formula	space group	case	functional	remark	result	measured
Rb3SbF6	R3	-	DFT-r2SCAN	-	cell volume per atom 20.4 A^3/atom	-
La<sub>2</sub>ZnPtO<sub>6</sub>	P2<sub>1</sub>/c, monoclinic	-	DFT-PBEsol	-	bulk modulus K 166 GPa	-
WO3	P-421m	+1% biaxial strain in the (110) plane	LAK	doubtful	electron effective mass m* 0.39 mₑ	unstrained WO3 (P21/c): electron mass = 0.9 m_e (298 K, approximate value)
Nb	Cccm, orthorhombic	-	r2SCAN+SOC	-	electronic DOS in a window of about ±0.2 eV centered on the Fermi energy 0.983 states/eV per atom	-
C<sub>26</sub>H<sub>34</sub>N<sub>4</sub>	P-1, triclinic	-	rVV10	-	hole eff. mass (directional harmonic avg.) 1.787 mₑ	-
TlPbCl<sub>3</sub>	Pnma, orthorhombic	-	evGW0@PBEsol	-	calculated smallest direct gap 4.402 eV	-
NbPt<sub>3</sub>	I4/mmm, tetragonal	-	DFT-r2SCAN	-	crystal density 17.98 g/cc; mean nearest-neighbour (NN) spacing 2.787 Å; lattice parameter a 3.941 Å; c lattice constant 8.066 Å; mean distance d<sub>avg</sub> of the 12 nearest atoms from the Pt site 2.808 Å	-
Nb<sub>2</sub>Rh	Fmmm, orthorhombic	-	DFT-r2SCAN	-	transverse elastic wave velocity in the polycrystal 2.363 km s⁻¹; Θ<sub>D</sub> (elastic) 311.9 K	-
ordered Ag<sub>4</sub>Al<sub>1.5</sub>Ga<sub>1.5</sub>	Pm, monoclinic	Pm ordered phase, 42% dissimilar pairs	BLYP	doubtful: it includes the strain energy of another functional's geometry	energy per atom referenced to the Pm-ordered phase with 67% unlike pairs -1.539 meV/atom	-
Ba<sub>3</sub>Zn<sub>2</sub>Pb<sub>2</sub>Ge<sub>2</sub>	Cm, monoclinic	-	DFT-r2SCAN	-	mean distance d<sub>avg</sub> of the 3 nearest atoms from the Ge site 2.674 Å	-
Ga<sub>4</sub>CO<sub>4</sub>	Cmc2<sub>1</sub>, orthorhombic	-	DFT-r2SCAN	-	calculated bandgap 3.20 eV	-
BaSi2	P4332	+1.5% biaxial strain in the (001) plane, other dimensions held	SevenNet-0 (machine-learned potential)	-	lowest Γ-point phonon frequency excluding acoustic modes (imaginary reported as negative) 33.27 cm-1	-
Y<sub>2</sub>Ni<sub>3</sub>MnGe<sub>4</sub>	P-4m2, tetragonal	-2.4% equibiaxial strain in (001)	DFT-r2SCAN	-	lattice parameter a 3.938 Å; c lattice constant 10.30 Å; crystal density 7.267 g/cc; mean nearest-neighbour (NN) spacing 2.511 Å; shortest Y–neighbor distance in the first coordination shell 3.020 Å; longest Y–X distance (X = first-shell neighbor) 3.306 Å	-
Sc2AsSb	R-3m	P2/m order with 50% unlike pairs	DFT-HSE06	-	calculated bandgap 0.00 eV	-
PtAlIn	P4/nmm, tetragonal	+2.25% [100] uniaxial strain	SCAN	-	electronic DOS in a window of about ±0.2 eV centered on the Fermi energy 0.380 states/eV per atom	-
Ru<sub>2</sub>PtAl<sub>3</sub>	Cmmm, orthorhombic	-	DFT-r2SCAN	-	cell volume per atom 13.5 A^3/atom	-